We ran r2SCAN on a FeIr2(110) slab (space group No. 71) and found that its specific surface energy is 2.22 J/m^2.
We ran r²SCAN+rVV10 with the gap of HSE06, with independent particles on chalcopyrite cadmium silicon arsenide (space group No. 122) and found that its extinction coefficient k of the film at 193 nm is 2.56 and its 193 nm refractive index (RI) of the film is 1.67.
When H-type lanthanum disilicate is calculated with r2SCAN, the maximum phonon frequency ω_max at the Gamma point (no NAC) is 1031 1/cm, the position of the strongest Raman peak between 120 and 400 cm⁻¹ is 335 1/cm, the Raman efficiency of the most intense line between 120 and 400 cm⁻¹ is 20.5 10⁻⁹ per cm and steradian, the area of the dominant Raman band in the 120–400 cm⁻¹ window normalised to the whole-spectrum area is 8 % and the total Raman scattering efficiency in the 120–400 cm⁻¹ range (excluding LO modes) is 150.4 10⁻⁹ per cm and steradian.
We ran r²SCAN+DMFT at 600 K with a fixed double counting on CrAs (chromium arsenide) (space group No. 194) and found that its relative change in resistivity for a tenfold reduction in the assumed scattering rate is 4 %, its S²σ (paramagnetic, DMFT, T = 600 K) is 0.3 μW/(cm K²) and its electronic thermal conductivity κe in the paramagnetic state at 600 K from DMFT is 6.2 W/(m·K).